Simulation summary

formula & space group & system & method & remark & energy of the lowest plasmon for the best-conducting or the mean polarisation [eV] \\
\hline
SrTl3 & No. 221 & wavelength: 633, thickness: 10 & PBE, for the best-conducting or the mean polarisation & - & 9.37 \\
GaMgPd & No. 194 & - & r2SCAN, for the best-conducting or the mean polarisation & - & 14.26 \\
Na8PdBi7Sb2 & P4/mmm & - & r2SCAN+rVV10, for the best-conducting or the mean polarisation & - & 3.67 \\
half-Heusler MgPtSn & - & wavelength: 633, thickness: 10 & PBEsol, for the best-conducting or the mean polarisation & - & 2.65 \\
HgS2Ta & No. 57 & wavelength: 835, thickness: 10 & r2SCAN, for the best-conducting or the mean polarisation & - & 2.07 \\
Au2Ca & No. 74 & - & r2SCAN, for the best-conducting or the mean polarisation & - & 8.14 \\
MgRhSn & No. 216 & - & r2SCAN, for the best-conducting or the mean polarisation & - & 14.71 \\
C2TeTh3 & No. 164 & wavelength: 633, thickness: 10 & PBEsol, for the best-conducting or the mean polarisation & above a zero of ε1 at 1.06 eV that is too damped to count & 14.77 \\
AuCs2Sn2 & No. 15 & - & r2SCAN, for the best-conducting or the mean polarisation & - & 7.77 \\
Ga3ScZn2 & No. 164 & - & r2SCAN, for the best-conducting or the mean polarisation & - & 14.15 \\
CRe2Si2Th2 & No. 12 & - & r2SCAN, for the best-conducting or the mean polarisation & - & 17.09 \\
michenerite (BiPdTe) & - & - & r2SCAN, for the best-conducting or the mean polarisation & - & 17.08 \\
Ge2KRu2 & No. 70 & - & r2SCAN, for the best-conducting or the mean polarisation & above a zero of ε1 at 1.00 eV that is too damped to count & 14.49 \\
TaNbS & P4/nmm & wavelength: 633, thickness: 10 & r2SCAN, for the best-conducting or the mean polarisation & - & 22.87 \\
SrGe3 & Pm-3m & wavelength: 532, thickness: 10 & PBEsol, for the best-conducting or the mean polarisation & - & 14.66 \\
In2LiMg2 & No. 63 & wavelength: 300, thickness: 10 & PBEsol, for the best-conducting or the mean polarisation & - & 11.11 \\